DFT results

| Compound | Symmetry | System | Theory | Remark | Substitution energy E_sub [eV] |
|---|---|---|---|---|---|
| Ga₈P₂As₃Sb₃ | Pm | Sn-for-Ga substitution (Sn_Ga) (site 1 of 8), substituted fraction x = 1/16 | DFT-HSE06 | - | 1.43 |
| pyrite-type lead dioxide | - | Ga-for-Pb substitution (Ga_Pb), substituted fraction x = 1/8 | r²SCAN+rVV10 | - | -0.21 |
| Hf₂Ge (hafnium germanide) | I4/mcm | K-for-Hf substitution (K_Hf), substituted fraction x = 1/16 | PET-OMat-S (machine-learned potential) | - | 4.62 |
| ordered Mg₀.₄Zn₀.₆O | Cm | Mn-for-Zn substitution (Mn_Zn) (site 1 of 2), substituted fraction x = 1/9 | DFT-PBEsol | doubtful: it relaxed to a cell whose proportions differ from the given one's by over 8% | 0.48 |